Calculated properties

ScRu2Bi [Fm-3m] was studied in PET-MAD-S 1.6 (machine-learned potential) (remark: without LO-TO splitting), where its highest phonon wavenumber at q = 0 (without LO–TO splitting) equals 236 cm-1. Within HSE06, the (110) face of tetragonal lanthanum cobalt palladium antimonide (LaCoPdSb2) [P4/nmm, tetragonal] (film 4.5 angstroms in thickness) (remark: doubtful: it includes the strain energy of another functional's geometry) is found to have a surface energy of 0.97 J m-2. Within r²SCAN, orthorhombic Sr-Ca-Mg-Zn compound Sr7CaMg2Zn6 [Fmm2, orthorhombic] is found to have a formation energy from the elements of -0.12 eV/atom. The (100) face of tetragonal barium magnesium oxide (BaMgO2) [P4/nmm, tetragonal] (film 5.9 angstroms in thickness) was studied in PBEsol+D3, where its electron affinity χ equals 1.59 eV. A neutral Au-on-Mg antisite in tetragonal Mg-Pd-Au compound Mg2Pd9Au [P4/mmm, tetragonal] (24-atom supercell, referenced to the pure elements) was studied in PBEsol, where its formation enthalpy equals 1.50 eV. Within PBEsol, a neutral missing O atom (5-fold site) in rhombohedral potassium manganese oxide (K3Mn2O8) [R-3m, rhombohedral] (26 atoms/cell) is found to have a D(E) averaged from about 0.4 eV below to about 0.4 eV above EF of 0.419 states/eV per atom, an electron spin polarization in an energy window around EF of 70.43 %, a net spin magnetic moment per cell of 4 Bohr magnetons and a max. atomic spin moment ms of 1.084 Bohr magnetons. A Hf-on-Y substitution in tetragonal Y4SiSb2 [I-42d, tetragonal] (sublattice concentration 1/16) was studied in r²SCAN, where its lattice constant a equals 8.927 Å, its lattice constant c equals 9.230 Å, its average nearest-neighbor distance at the 9-coordinate dopant site equals 3.195 Å and its relative change in volume per atom equals -1.528 %. Within HISS, the (110) surface of RuFeP4 [P2/m] (12.2 Å film) is found to have a calculated energy band gap of 0.34 eV. A Hg-on-Al substitution (site 2 of 2) in monoclinic In3Al2As2Sb3 [Cm, monoclinic] (sublattice concentration 1/6) was studied in r²SCAN, where its substitutional energy equals 0.80 eV. An Al-on-In substitution (next to 1 P and 3 Sb) in monoclinic InGaPSb [Cm, monoclinic] (sublattice concentration 1/9) was studied in MACE-MPA-0 (machine-learned potential), where its substitutional energy equals -0.45 eV. Ba3NiO4 [R-3c] was studied in HLE16 (remark: doubtful: the result may have an error that comes from the set-up or the analysis), where its calculated largest eigenvalue gap in the neighborhood of the Fermi level equals 2.071 eV. Within r²SCAN, a (100)-oriented monoclinic Mg-La-Y compound MgLa2Y surface [C2/m, monoclinic] (film 13.1 angstroms in thickness) is found to have a D(E) averaged from about 0.2 eV below to about 0.2 eV above EF of 1.195 states/eV per atom. a (100)-oriented monoclinic Ir-Co-Ni compound IrCo7Ni2 surface [C2/m, monoclinic] (film 18.7 angstroms in thickness) was studied in HISS (remark: doubtful: it includes the strain energy of another functional's geometry), where its surface energy equals 2.13 J m-2. Within HSE06, a neutral Co-on-Al antisite (9-fold site) in CoAl5 [I4/mcm] (24-atom cell, Co-rich) (remark: doubtful: it includes the strain energy of another functional's geometry) is found to have a formation enthalpy of 0.84 eV. Within PBEsol, a neutral Mo vacancy in V2Mo [Fd-3m] (24-atom cell) is found to have a D(E) averaged from about 0.4 eV below to about 0.4 eV above EF of 1.119 states/eV per atom. A Na-on-Mo substitution in β-zinc molybdate (sublattice concentration 1/4) was studied in r²SCAN, where its calculated HOMO-LUMO energy gap ΔEHL equals 0.000 eV. trigonal Pd-Ni-Ag-In compound Pd2Ni2AgIn5 [P3m1, trigonal] was studied in r²SCAN, where its formation energy from the elements equals -0.29 eV/atom. A Zn-on-Al substitution in YAB (YAl3B4O12) (sublattice concentration 1/6) was studied in PBEsol, where its net spin magnetic moment per cell equals 1 Bohr magnetons and its max. atomic spin moment ms equals 0.104 Bohr magnetons. A neutral Ga-on-Ge antisite in Sc3RuGa3Ge2 [P31m] (54-atom cell, from the pure elements) was studied in HSE06 (remark: doubtful: it includes the strain energy of another functional's geometry), where its formation enthalpy equals 0.29 eV. Ru7Ni3 [P-6m2] was studied in LDA, where its D(E) averaged from about 0.4 eV below to about 0.4 eV above EF equals 1.193 states/eV per atom, its electron spin polarization in an energy window around EF equals -7.69 % and its max. atomic spin moment ms equals 0.308 Bohr magnetons. Within HSE06, F substituting for O in SrLa2RuO6 [R-3] (1 in 24) is found to have a lattice constant a of 6.115 Å, a lattice constant c of 13.76 Å, a d_avg (doped site to nearest atom) of 2.161 Å and a relative change in volume per atom of 0.749 %. Within HISS, the (110) surface of SrSnO3 [Cmcm] (12.2 Å film) (remark: doubtful: it includes the strain energy of another functional's geometry) is found to have a surface energy of 1.18 J m-2. Within BLYP, trigonal BaIrSbO6 [P312, trigonal] (remark: doubtful: it includes the strain energy of another functional's geometry) is found to have a formation energy from the elements of -1.54 eV/atom. Within r²SCAN, the (110) surface of Ba2Zr3O8 [C2/m] (5.7 Å film) is found to have a surface energy of 0.91 J m-2.